compound, symmetry, system, method, remark, result
NbRh, #51, "cadmium atom occupying a rhodium lattice site (Cd_Rh) (site 2 of 2), doped with 16.7% cadmium", r²SCAN, -, unit cell dimension a 13.76 Å; unit cell dimension b 2.852 Å; lattice constant c 4.917 Å; average distance from the dopant site to its 12 nearest neighbors 2.879 Å; ΔV/V (per-atom volumes) 2.771 %
Al3B2N5, R3m, -, r²SCAN, -, unit cell dimension a 2.907 Å; lattice constant c 35.51 Å
Nb2MoZn, P4/mmm, -, r²SCAN, -, unit cell dimension a 3.281 Å; lattice constant c 6.091 Å
ordered CdSe0.5Te0.5, #25, "bismuth atom occupying a selenium lattice site (Bi_Se) (site 2 of 3), sublattice concentration 1/6", r²SCAN, -, unit cell dimension a 4.506 Å; unit cell dimension b 4.470 Å; lattice constant c 19.45 Å; average distance from the dopant site to its 4 nearest neighbors 2.857 Å; ΔV/V (per-atom volumes) 2.265 %
V2NbTa2C5, #166, -, r²SCAN, -, unit cell dimension a 3.092 Å; lattice constant c 37.35 Å
HfFeNiSi2, #119, -, PBEsol, -, unit cell dimension a 3.698 Å; lattice constant c 9.618 Å; density ρ 8.815 g/cm^3; mean nearest-neighbour (NN) spacing 2.356 Å; minimum nearest-neighbour distance 2.231 Å
InGa3Al2As6, C2, -, r²SCAN, -, unit cell dimension a 12.82 Å; unit cell dimension b 5.743 Å; lattice constant c 8.120 Å
LiLa2FeO6, R-3, "P substituting for Fe, 1 in 4", r²SCAN, not the ground state, unit cell dimension a 5.412 Å; lattice constant c 13.08 Å; average distance from the dopant site to its 6 nearest neighbors 1.722 Å; ΔV/V (per-atom volumes) -1.376 %